Simulation summary

LaBiO3 (R-3), neutral Bi vacancy, 30-atom cell, from the pure elements | GGA-PBEsol | defect formation energy: 4.05 eV
Pb3SSe2 (P-1, no. 2), neutral vacant Pb site (Va(Pb)) (site 3 of 4), 24-atom cell, from the pure elements | r²SCAN | defect formation energy: 2.48 eV
Zr7C2N5 (C2/m, no. 12), neutral vacant Zr site (Va(Zr)) (site 3 of 4), 42-atom cell, from the pure elements | r²SCAN | defect formation energy: 5.72 eV
Ca2Ir4Ga3Sn (P-4m2), neutral Ga vacancy (5-fold site), 30-atom cell, from the pure elements | PET-MAD-S 1.6 (machine-learned potential) | defect formation energy: 3.01 eV
CdPb2SeTe2 (P-3m1, no. 164), neutral vacant Te site (Va(Te)), 24-atom cell, from the pure elements | MACE-MPA-0 (machine-learned potential) | defect formation energy: 1.33 eV
orthorhombic MnCu2GeSe4, neutral vacant Ge site (Va(Ge)), 32-atom cell, from the pure elements | GGA-PBEsol | defect formation energy: 1.63 eV
perovskite ZrLaNO2, neutral vacant O site (Va(O)), 40-atom cell, from the pure elements | BEEF-vdW (remark: doubtful: it includes the strain energy of another functional's geometry) | defect formation energy: 6.40 eV
Au6Si (P4/mmm, no. 123), neutral interstitial N atom (N(i)), 28-atom cell, Si-rich | TM (remark: doubtful: it includes the strain energy of another functional's geometry) | defect formation energy: 2.05 eV